We ran DFT (r2SCAN) on Mg2Au3Ag4 (space group C2/m, No. 12) and found that its formation energy per atom is -0.27 eV/atom.
We ran WC on the neutral V_Al defect in Ti7Al (space group Fm-3m, No. 225) (32-atom supercell) and found that its density of electronic states g(E) within roughly 0.4 eV on either side of the Fermi level is 1.606 states/eV per atom.